Crystal  Space group  Case  Functional  Result
trigonal InGaPS  No. 164  -  DFT (r2SCAN)  electronic permittivity by r2SCAN 7.87
orthorhombic Th4MoRuC4  No. 65  -  DFT (r2SCAN)  formation energy -0.3 eV per atom
NaScS2  R-3m  temperature: 300  DFT (r2SCAN)  lattice thermal conductivity in its best direction at 300 K by the Boltzmann equation in r2SCAN 8.06 W/(m K); mean lattice thermal conductivity with one isotope of each element at 300 K by the Boltzmann equation in r2SCAN 6.50 W/(m K); share of the heat-carrying phonons' scattering that is by four-phonon collisions at 300 K by the Boltzmann equation in r2SCAN 15 %; free path beyond which half of the heat is carried at 300 K by the Boltzmann equation in r2SCAN 13.5 nm
rhombohedral RbIO3 (rubidium iodate)  No. 160  -  r2SCAN+rVV10  change of the mean refractive index with pressure 39.72 10⁻³ per GPa; largest stress-optic coefficient 42.5 per TPa; largest acousto-optic figure of merit for longitudinal sound 75.98 10⁻¹⁵ s³/kg; largest Brillouin figure n⁷p²/ρv 1426.5 10⁻⁹ m² s/kg
rhombohedral SrCaN  No. 160  -  phonons alone in r2SCAN, at 300 K  mean free path of electrons at 300 K in r2SCAN 36.4 nm
trigonal Li2Pt3Cd7  No. 164  -  DFT (r2SCAN)  formation energy -0.4 eV per atom
Ni2SbTe2  P-3m1  -  r2SCAN+rVV10  density 7.62 g/cm³; energy above competing phases 201 meV/atom; cohesive energy 3.61 eV/atom; states at Fermi level 0.68 per eV per atom
NaAlH4  Cmc21  -  hybrid DFT (HSE06)  theoretical least direct gap 3.20 eV